Q: What does PBEsol give for Cd$_6$Zn$_2$Se$_5$Te$_3$ (space group P3m1) (under +2.25% shear between [0001] and [1-100])?
A: The strain energy E$_s$ is 0.563 meV per atom and the shear stress is 0.282 GPa.

Q: What does PBEsol give for InAlTe$_2$ (space group Cm) (-1.5% uniaxial strain parallel to [100])?
A: The strain energy E$_s$ is 1.104 meV per atom and the uniaxial stress σ (positive in tension) is -0.746 GPa.

Q: What does MACE-MPA-0 (machine-learned potential) give for Co$_2$NiAg$_3$ (space group P3m1) (+2% (0001) biaxial strain)?
A: The strain energy E$_s$ is 9.106 meV per atom and the mean in-plane stress (negative in compression) is 4.648 GPa.

Q: What does PBEsol give for KHg$_4$Bi$_3$ (space group P4/mmm) (-1.5% (001) biaxial strain)?
A: The strain energy E$_s$ is 2.234 meV per atom and the mean in-plane stress (negative in compression) is -0.698 GPa.